DFT results

formula & system & method & remark & result \\
\hline
dissociation of adsorbed CCHCHC to adsorbed CHCHC and C on the Ru(0001) surface with atomic oxygen preadsorbed at a coverage of 9.8 nm⁻² & surface cell area 1.02 nm² & RPBE//rev-vdW-DF2 & the barrier may be too high, as the path starts above the reactants' lowest state & Ea from the adsorbed reactant 2.59 eV; Ea of the reverse step, with the products adsorbed apart as the reference 0.99 eV; difference in gas-referenced transition-state energy between the covered and clean surfaces (covered − clean) 2.78 eV \\
reaction MoHCp(CO)3* → MoH(CO)3* + (Cp)* on Mo(110) precovered with 9.1 CO per nm² & surface cell area 1.75 nm² & optB88-vdW//rev-vdW-DF2 & the same calculation in rev-vdW-DF2 missed its lab check on clean surfaces' barriers; only an estimate, as no saddle converged & Ea from the adsorbed reactant 5.14 eV; transition-state energy referenced to the vapour-phase reactant 1.16 eV \\